With MACE-MPA-0 (machine-learned potential), we obtain for ScAl3O6 (Pm) a bulk modulus K of 139 GPa. With PBEsol, we obtain for HfPdAl (F-43m) (on the lattice of HfAuAl) a bulk modulus K of 112 GPa. Calculations on Ba2HfTe4 (I4/mmm) with PBE yield a bulk modulus K of 39 GPa. Calculations on Sn$_{2}$PbSi (R3m) with SevenNet-l3i5 (machine-learned potential) yield a bulk modulus K of 41 GPa. With MACE-MPA-0 (machine-learned potential), we obtain for LuIn$_{3}$ (Pm-3m) a bulk modulus K of 55 GPa. With PET-OMat-S (machine-learned potential), we obtain for In$_{3}$Ga$_{2}$Al$_{2}$P$_{7}$ (R3m) a bulk modulus K of 69 GPa. Calculations on NaCd3 (Pm-3m) with PET-MAD-S 1.6 (machine-learned potential) yield a bulk modulus K of 34 GPa. With MACE-MPA-0 (machine-learned potential), we obtain for ordered Cs$_{0.5}$Li$_{0.5}$TaO$_{3}$ (Fm-3m) a bulk modulus K of 178 GPa. Calculations on barium hexaboride (BaB$_{6}$) (Pm-3m) with PBEsol yield a bulk modulus K of 151 GPa. With PET-OMat-S (machine-learned potential), we obtain for ordered YNi$_{4}$Ga$_{0.5}$Al$_{0.5}$ (Cmmm) a bulk modulus K of 140 GPa. With r2SCAN, we obtain for Be$_{12}$Ni (I4/mmm) a bulk modulus K of 126 GPa. Calculations on wurtzite boron phosphide with PBE yield a bulk modulus K of 162 GPa. Experiment gives BP (diamond-like, F-43m) a bulk modulus of 174 GPa.